Calculations on a single Co atom adsorbed at the B step edge (triangular microfacet) of Os(0001) with r2SCAN+rVV10 yield a total-energy difference, adatom at the base of the step minus adatom on the terrace of -0.640 eV. With DFT-PBEsol, we obtain for a Cr monomer at a close-packed step on Rh(100) (remark: functionals disagree on its spin) a total-energy difference, adatom at the base of the step minus adatom on the terrace of -0.399 eV. Calculations on a single Ru atom adsorbed at the B step edge (triangular microfacet) of Ag(111) with r2SCAN+rVV10 (remark: the adatom is metastable, as it's lower once it enters or rearranges the surface) yield a total-energy difference, adatom at the base of the step minus adatom on the terrace of -0.873 eV. With DFT-PBEsol, we obtain for a single Ni atom adsorbed at the B step edge (triangular microfacet) of Pt(111) a total-energy difference, adatom at the base of the step minus adatom on the terrace of -0.724 eV. Calculations on a single Rh atom adsorbed at the B step edge (triangular microfacet) of Al(111) with r2SCAN+rVV10 (remark: the adatom is metastable, as it's lower once it enters or rearranges the surface) yield a total-energy difference, adatom at the base of the step minus adatom on the terrace of -1.186 eV. With r2SCAN+rVV10, we obtain for a single Ag adatom at a B step (with a triangular microfacet) of Re(0001) a total-energy difference, adatom at the base of the step minus adatom on the terrace of -0.378 eV. With DFT-PBEsol, we obtain for a single Mn atom adsorbed at the B step edge (triangular microfacet) of Ru(0001) a total-energy difference, adatom at the base of the step minus adatom on the terrace of -0.608 eV.